First-principles data

Task: estimate the DFT (LDA) result for guanajuatite (Bi2Se3) (remark: doubtful: it includes the strain energy of another functional's geometry).
Answer: formation enthalpy -0.31 eV atom⁻¹
In the lab, Bi2Se3 (R-3m) shows a formation enthalpy of -145.5 kJ/mol (298.15 K, selected average of experimental determinations).

Task: estimate the OFR2 result for InAgLaMg (F-43m, No. 216) (remark: doubtful: it includes the strain energy of another functional's geometry).
Answer: formation enthalpy -0.38 eV atom⁻¹

Q: What does WC give for Zn2SiO4-V (Imma) (remark: doubtful: it includes the strain energy of another functional's geometry)?
A: The formation enthalpy is -2.05 eV atom⁻¹.
Experiment gives Zn2SiO4 (willemite, R-3) a formation enthalpy of -1636.5 kJ/mol (298 K).

Q: What does DFT (LDA) give for ordered Cs0.5Rb0.5Hg (P-1, No. 2) (remark: doubtful: it includes the strain energy of another functional's geometry)?
A: The formation enthalpy is -0.23 eV atom⁻¹.

Q: What does MACE-MPA-0 (machine-learned potential) give for α-LaS2?
A: The formation enthalpy is -1.87 eV atom⁻¹.
Experiment gives LaS2 (phase not stated) a formation enthalpy of -656 kJ/mol (298 K).

Task: estimate the optB88-vdW result for AgBaI3 (C2/m, No. 12) (remark: doubtful: it includes the strain energy of another functional's geometry).
Answer: formation enthalpy -1.50 eV atom⁻¹

Task: estimate the DFT (r2SCAN) result for wurtzite AlP (P6_3mc, No. 186).
Answer: formation enthalpy -0.74 eV atom⁻¹
In the lab, AlP (F-43m) shows a formation enthalpy of -166.5 kJ/mol (single crystal, 298 K).

Q: What does PBEsol+D3 give for SnGa4Mg2GeN8 (Amm2, No. 38) (remark: doubtful: it includes the strain energy of another functional's geometry)?
A: The formation enthalpy is -0.53 eV atom⁻¹.

Task: estimate the r²SCAN+rVV10 result for Ga2MnO4 (C2/m, No. 12) (remark: not the ground state; doubtful: it includes the strain energy of another functional's geometry).
Answer: formation enthalpy -2.03 eV atom⁻¹

Task: estimate the MACE-MPA-0 (machine-learned potential) result for InTiHf3 (Cmcm, No. 63).
Answer: formation enthalpy -0.07 eV atom⁻¹

Q: What does OFR2 give for ordered Ga2Te2.5Se0.5 (P1, No. 1) (remark: doubtful: it includes the strain energy of another functional's geometry)?
A: The formation enthalpy is -0.38 eV atom⁻¹.

Task: estimate the DFT (r2SCAN) result for Ga2Ir2LaSr (P-3m1, No. 164).
Answer: formation enthalpy -0.71 eV atom⁻¹

Task: estimate the r²SCAN+rVV10+SOC result for Hf2AlSi2 (Immm).
Answer: formation enthalpy -0.69 eV atom⁻¹

Task: estimate the PET-MAD-S 1.6 (machine-learned potential) result for Sn3Si5C4Ge4 (Cm, No. 8).
Answer: formation enthalpy 0.30 eV atom⁻¹

Q: What does DFT (r2SCAN) give for Sn4AgNi2 (R-3m, No. 166)?
A: The formation enthalpy is -0.11 eV atom⁻¹.

Task: estimate the BEEF-vdW result for Rh3PdCa2Ge2P2 (C2, No. 5).
Answer: formation enthalpy -0.81 eV atom⁻¹

Q: What does vdW-DF3-opt2 give for Sr3AuIn3Ge2 (P-62m) (remark: doubtful: it includes the strain energy of another functional's geometry)?
A: The formation enthalpy is -0.61 eV atom⁻¹.

Q: What does r²SCAN+D3(BJ) give for an ultrathin sheet of ordered SnS1.5Se0.5 (Cm, No. 8) (1 layer)?
A: The formation enthalpy is -0.47 eV atom⁻¹.

Q: What does DFT (r2SCAN) give for Au2Cs3I (C2/c, No. 15)?
A: The formation enthalpy is -0.83 eV atom⁻¹.

Q: What does DFT (r2SCAN) give for Ti10ON (P-1, No. 2)?
A: The formation enthalpy is -0.88 eV atom⁻¹.

Task: estimate the SevenNet-0 (machine-learned potential) result for ZrHfSr2O6 (P4/m, No. 83).
Answer: formation enthalpy -3.34 eV atom⁻¹

Q: What does DFT (r2SCAN) give for ordered Ge0.375Sn0.125Si0.5 (Cm, No. 8)?
A: The formation enthalpy is 0.05 eV atom⁻¹.

Task: estimate the SG4 result for Ba2MgAu6Si (R-3m) (remark: doubtful: it includes the strain energy of another functional's geometry).
Answer: formation enthalpy -0.48 eV atom⁻¹

Task: estimate the GAM result for Al4Pd3Ca2Ge (P-4m2, No. 115) (remark: doubtful: it includes the strain energy of another functional's geometry).
Answer: formation enthalpy -0.17 eV atom⁻¹